Calculated properties

crystal  space group  experiment  functional  remark  result
barium hexafluorotitanate (BaTiF₆)  R3̄m, #166  -  r2SCAN  -  optical dielectric constant calculated with r2SCAN 2.53
8 µm of 3C-GaN, doped to 2e15 cm⁻³  -  -  PBEsol  -  formation energy relative to the binaries 6.5 meV atom⁻¹
SnSe containing 10^17.5 Na atoms/cm³, grown at 300 °C and anion richness 1 (0 = anion-poor, 1 = anion-rich)  -  -  Ours   (r²SCAN)  in holes, at the solubility limit  log10 of the doping limit per cubic centimeter 19.93
Ta₂Ti₅C₂N₆  P1̄, #2  -  r2SCAN  -  mean atomic volume 10.4 A^3/atom
rutile zinc fluoride  P4₂/mnm, #136  band gap = 7.0 eV  r2SCAN  -  calculated bandgap 4.28 eV
Ir₃Rh₄Mg₄P₆  Pm3̄n, #223  -  PBEsol  -  magnetization M 0.00 μ_B/atom
PtSr  Cmcm, #63  -  r²SCAN+rVV10  -  mean atomic volume 25.9 A^3/atom
Br|Ge1Si2|Cl with 10×10¹² electrons per cm²  -  -  VASP (PBE, rigid bands)  -  electric-field-induced band gap shift 94 meV; voltage on the gate 0.379 V; capacitance-equivalent thickness t_CET 1.47 nm